Simulation summary

BaCl2 (Pnma)
functional: DFT-PBEsol
softest optical mode frequency at q = 0 (negative if unstable): 32.41 cm^-1
average electronic part of the relative permittivity: 3.394
n∞ (orientational average): 1.842
experiment: refractive index 1.736 (α)

AgBiO2 (R-3m)
functional: DFT-r2SCAN
softest optical mode frequency at q = 0 (negative if unstable): 32.63 cm^-1